Simulation summary

With r²SCAN+rVV10, we obtain for neutral V_Ag in AgMg2GaS4 (I-42m) a total magnetic moment difference (cell with one vacancy minus perfect cell) of 0.00 Bohr magnetons.
Calculations on Ag16Ga15SbTe8S24 (P1) with r²SCANh yield a calculated energy gap of 1.83 eV.
With r²SCAN+rVV10, we obtain for BaMg2Cl6 (P-31m) a G of 13 GPa and an E-modulus of 35 GPa.
Calculations on Ti11HgB24 (R-3m) with r²SCAN yield a bulk modulus of 247 GPa.
Calculations on Pt12Si5 (I4/m) with r²SCAN yield an enthalpy of formation of -0.58 eV atom⁻¹.
With HSE06, we obtain for Sc2Se3 (Fddd) a net magnetic moment μ of 0.00 μB/atom.
Calculations on the (0 0 1) face of FeRh5Al6 (Immm) with RPBE yield an E_ads(H) from RPBE of -0.27 eV, an E_ads(S) from RPBE of -1.281 eV and a DFT-RPBE ΔΔE_ads(H − S) of 1.01 eV.
With r²SCAN, we obtain for the (1 0 7) face of Hf2Ta2Rh (I4/mmm) a workfunction of 4.23 eV.
With r²SCAN, we obtain for Fe3Co4 (I4/mmm) a net magnetic moment μ of 2.28 μB/atom.
With G0W0 from r²SCAN, with the vacuum from r²SCAN, we obtain for the (10-11) surface of Ba3Ta2O8 (R-3m) (remark: about 1.9 eV more on a face of like energy) an electron affinity χ at the G_0W_0 level of -0.39 eV and a G₀W₀ ionization energy (IE) of the lowest-energy facet of 6.34 eV.
Calculations on 2H-LiNbSe2 with HSE06 with spin-orbit coupling yield a calculated energy gap of 1.00 eV.
Calculations on the (0 0 1) face of BaLa2O4 (Pnma) with the study of adsorption in HSE06+D4 (starting from r²SCAN's structures) yield a fluorine adsorption energy E_ads at the HSE06-D4 level of 0.496 eV.
Calculations on CaPtGa3 (I4mm) with r²SCAN yield a bulk modulus of 83 GPa.
Calculations on MgHgSi2P4 (I-4) with r²SCAN+rVV10 yield a G of 41 GPa and an E-modulus of 105 GPa.
Calculations on pyrochlore Ca2Ta2O7 with derived from HSE06, and from the study of self-trapping (r²SCAN, with the carrier's self-interaction removed), with any spin-orbit correction yield a calculated electron polaron level relative to the valence band maximum, with any spin-orbit correction to E_g of 2.89 eV.
Calculations on Ca2Mg(PO4)2 (P21/c) with r²SCAN yield a volume of 12.2 Å³ per atom.
Calculations on UCu5In (Pnma) with r²SCAN yield a largest local moment of 2.36 Bohr magnetons, a magnetization of 0.00 T, a Fermi-level spin polarization magnitude of 0.00 % and a magnetic energy difference ΔE = E_other − E_FM (lowest-energy other order) of -22 meV per magnetic atom.
Calculations on hexagonal BaAl2O4 (P63) with r²SCAN+U ΔSCF, scaled to measurement (remark: in a strongly distorted host) yield an est. first 4f-to-5d transition energy of Ce(III) in absorption of 3.83 eV.
Calculations on Mg3(AsO4)2 (R-3m) with r²SCAN yield a net magnetic moment μ of 0.00 μB/atom.
Calculations on LuNi2Ge2 (I4/mmm) with RPA on RPBE's orbitals, for r²SCAN+rVV10's lowest face yield a surface energy in the random phase approximation of 1.36 J m-2.
Calculations on Y4MgPd (F-43m) with r²SCAN yield a bulk modulus of 51 GPa.
Calculations on cubic antiperovskite Ba3SnO with r²SCAN yield an enthalpy of formation of -1.62 eV atom⁻¹.
With r²SCAN, we obtain for the (1 0 0) face of Sc4GeS3 (I4/mmm) a surface energy σ of 0.68 J m-2.
Calculations on neutral Vac_N in Ti7VN8 (Fm-3m) (nitrogen-rich environment) with r²SCAN yield an E_form of 2.96 eV.